Within r²SCAN, trigonal ScAl$_2$F$_9$ (scandium aluminum fluoride) (P$\bar{3}$m1) is found to have a splitting of the top two valence bands of 0.00 eV.

monoclinic ZnLaB$_5$O$_{10}$ (P2$_1$/c) was studied in r²SCAN, where its splitting of the top two valence bands equals 0.00 eV.

Within r²SCAN, Na3ScSb2S6 (C2/m, No. 12) is found to have a splitting of the top two valence bands of 0.80 eV.

Within r²SCAN, orthorhombic RbTaV$_2$O$_8$ (rubidium tantalum vanadium oxide) (Pnma) is found to have a splitting of the top two valence bands of 0.00 eV.

trigonal ordered Cs$_{0.5}$Rb$_{0.5}$CdSb (P$\bar{3}$m1) was studied in r²SCAN+rVV10, where its splitting of the top two valence bands equals 0.00 eV.

Within r²SCAN+rVV10, C18H28N2O9 (C2) is found to have a splitting of the top two valence bands of 0.01 eV.

Within r²SCAN, monoclinic Ga$_{10}$Ba$_3$GeO$_{20}$ (C2/m) is found to have a splitting of the top two valence bands of 0.02 eV.

Within r²SCAN+rVV10, triclinic C$_{12}$H$_9$BrN$_4$O (P$\bar{1}$) is found to have a splitting of the top two valence bands of 0.04 eV.